TeSe₂ [C2] was studied in hybrid DFT (HSE06), where its theoretical bandgap energy equals 1.2 eV.